Computed values

compound & case & functional & Bader charge of the reacting Al atom at the transition state [e] & Bader charge of the reacting O atom at the transition state [e] \\
\hline
AlN (10-10) surface, otherwise clean & reaction H2O(g) + H* → OH* + H2(g) (exchange with a surface group; the molecule's H atom bonds to the surface group's H atom, and the rest of the molecule stays on the surface) at a surface Al atom, 1.23 nm² surface cell & r2SCAN+rVV10 & 2.50 & -1.42 \\